| compound | symmetry | system | theory | remark | energy relative to the P4/mmm phase [meV per atom] |
|---|---|---|---|---|---|
| NbTiO4 | P2_1/c | - | PBE+U | doubtful: it includes the strain energy of another functional's geometry | -178.9 |
| Ba2ZrTiO6 | Fm-3m | - | GGA-PBEsol | doubtful: it includes the strain energy of another functional's geometry | -18.48 |
| ordered PbZr0.5Ti0.5O3 | R3m | - | GGA-PBEsol | - | -35.48 |
| NiPd | Pm-3m | - | MEAM (force field) | - | 273.7 |
| Ba2SnTiO6 | P4/mmm | initial symmetry Pmm2 | r²SCAN | - | 0.03 |
| ordered SrZr0.5Ti0.5O3 | P4mm | - | GGA-PBEsol | - | -5.00 |
| CoPt | Pm-3m | - | EAM (force field) | - | 43.47 |
| KLaSn2O6 | Fm-3m | - | GGA-PBE | doubtful: it includes the strain energy of another functional's geometry | 95.58 |